Q: What does transition-state theory on r²SCAN+rVV10 give for the reaction Si-CH3 + CH3OH → Si-OCH3 + CH4 of one molecule with one Si-CH3 bond in organosilicate glass (SiCOH) with two methyl groups to three Si (modelled as Si27C18O45H54) (at one 1.83 Å bond picked as typical, with the attacked Si bonded to 3 O and 1 C, and the leaving C to 3 H and 1 Si at angles of 109°, 111° and 112° to the bond) (remark: not checked against measurements; the glass is a bond-switching model; no tunnelling or back reaction)?
A: The log10(A/s⁻¹) at 25 °C (ZPE term included in A) is 14.4, the log₁₀ k (k in s⁻¹, from the reactant complex, 400 °C) is -2.9, the log10 of the number of reactions per bond per second at 400 °C when equilibrated with the gas at 1 bar is -8.5, the log10(A/s⁻¹) at 400 °C (ZPE term included in A) is 13.2, the log₁₀ k (k in s⁻¹, from the reactant complex, 900 °C) is 3.6 and the log10 of the number of reactions per bond per second at 900 °C when equilibrated with the gas at 1 bar is -2.9.

Task: estimate the transition-state theory on r²SCAN+rVV10 result for the reaction Si-F + HBr → Si-Br + HF of one molecule with one Si-F bond in FSG (SiOF) with 7 at.% F (modeled as Si36F8O68) (at one 1.58 Å bond picked as typical, with the attacked Si bonded to F at 1.58, O at 1.60, O at 1.62 and O at 1.62 Å, and the leaving F to 1 Si) (remark: not checked against measurements; the glass is a bond-switching model; no tunnelling or back reaction).
Answer: log10(A/s⁻¹) at 25 °C (ZPE term included in A) 12.0, log₁₀ k (k in s⁻¹, from the reactant complex, 400 °C) -3.7, log10 of the number of reactions per bond per second at 400 °C when equilibrated with the gas at 1 bar -7.1, log10(A/s⁻¹) at 400 °C (ZPE term included in A) 11.5, log₁₀ k (k in s⁻¹, from the reactant complex, 900 °C) 2.6 and log10 of the number of reactions per bond per second at 900 °C when equilibrated with the gas at 1 bar -1.7

Task: estimate the transition-state theory on r²SCAN+rVV10 result for the reaction Si-O + H2O → Si-OH + H-O of one molecule with one Si-O bond in non-crystalline SiO2 with 1 mol of OH per 6 mol of Si (simulation cell Si36O75H6) (at one 1.62 Å bond picked as typical, with the attacked Si bonded to 4 O, and the leaving O to 2 Si at an angle of 142° to the bond) (remark: not checked against measurements; the glass is a bond-switching model; no tunnelling or back reaction).
Answer: log10(A/s⁻¹) at 900 °C (ZPE term included in A) 12.4

Q: What does transition-state theory on r²SCAN+rVV10 give for the reaction P=O + HF → P(F)-OH of one molecule with one P=O bond in phosphorus-doped oxide (PSG) with 1 P per 8 Si (Si32P4O74 cell) (at one 1.45 Å bond picked as typical, with the attacked P bonded to O at 1.45, O at 1.55, O at 1.55 and O at 1.59 Å, and the double bond's O to 1 P) (remark: not checked against measurements; the glass is a bond-switching model; no tunnelling or back reaction)?
A: The log10(A/s⁻¹) at 25 °C (ZPE term included in A) is 12.4, the log₁₀ k (k in s⁻¹, from the reactant complex, 400 °C) is 2.8, the log10 of the number of reactions per bond per second at 400 °C when equilibrated with the gas at 1 bar is 1.3, the log10(A/s⁻¹) at 400 °C (ZPE term included in A) is 12.1, the log₁₀ k (k in s⁻¹, from the reactant complex, 900 °C) is 6.7 and the log10 of the number of reactions per bond per second at 900 °C when equilibrated with the gas at 1 bar is 3.1.

Task: estimate the transition-state theory on r²SCAN+rVV10 result for the reaction Si-CH3 + NH3 → Si-NH2 + CH4 of one molecule with one Si-CH3 bond in organosilicate glass (SiCOH) with one methyl group to three Si (modelled as Si30C10O55H30) (at one 1.84 Å bond picked for a low transition state, with the attacked Si bonded to 3 O and 1 C, and the leaving C to 3 H and 1 Si at angles of 107°, 113° and 114° to the bond) (remark: not checked against measurements; the glass is a bond-switching model; no tunnelling or back reaction).
Answer: log10(A/s⁻¹) at 900 °C (ZPE term included in A) 12.7

Q: What does transition-state theory on r²SCAN+rVV10 give for the reaction Si-C + HF → Si-F + H-C of one molecule with one Si-C bond in organosilicate glass (SiCOH) with CH2 as a quarter of its bridges (modelled as Si32C16O48H32) (at one 1.86 Å bond picked for a low transition state, with the attacked Si bonded to 2 O and 2 C, and the leaving C to 2 H and 2 Si at angles of 105°, 106° and 126° to the bond) (remark: not checked against measurements; the glass is a bond-switching model; no tunnelling or back reaction)?
A: The log10(A/s⁻¹) at 25 °C (ZPE term included in A) is 13.6, the log₁₀ k (k in s⁻¹, from the reactant complex, 400 °C) is 1.0, the log10 of the number of reactions per bond per second at 400 °C when equilibrated with the gas at 1 bar is -3.1, the log10(A/s⁻¹) at 400 °C (ZPE term included in A) is 12.9, the log₁₀ k (k in s⁻¹, from the reactant complex, 900 °C) is 5.9 and the log10 of the number of reactions per bond per second at 900 °C when equilibrated with the gas at 1 bar is 0.6.

Task: estimate the transition-state theory on r²SCAN+rVV10 result for the reaction Si-O + CH3OH → Si-OCH3 + H-O of one molecule with one Si-O bond in SiO2 with an amorphous structure (at one 1.64 Å bond picked for a low transition state, with the attacked Si bonded to 4 O, and the leaving O to 2 Si at an angle of 128° to the bond) (remark: not checked against measurements; a learned potential made the glass; no tunnelling or back reaction).
Answer: log10(A/s⁻¹) at 25 °C (ZPE term included in A) 14.4, log₁₀ k (k in s⁻¹, from the reactant complex, 400 °C) 9.7, log10 of the number of reactions per bond per second at 400 °C when equilibrated with the gas at 1 bar 2.9, log10(A/s⁻¹) at 400 °C (ZPE term included in A) 13.5, log₁₀ k (k in s⁻¹, from the reactant complex, 900 °C) 11.1 and log10 of the number of reactions per bond per second at 900 °C when equilibrated with the gas at 1 bar 3.7

Task: estimate the transition-state theory on r²SCAN+rVV10 result for the reaction Si-C + H2 → Si-H + H-C of one molecule with one Si-C bond in H-free a-SiO_xC_y with 9 at.% C (cell composition Si42C10O64) (at one 1.89 Å bond picked as typical, with the attacked Si bonded to 2 O and 2 C, and the leaving C to 4 Si at angles of 84°, 103° and 112° to the bond) (remark: not checked against measurements; the glass is a bond-switching model; other bonds change too; no tunnelling or back reaction).
Answer: log10(A/s⁻¹) at 900 °C (ZPE term included in A) 11.4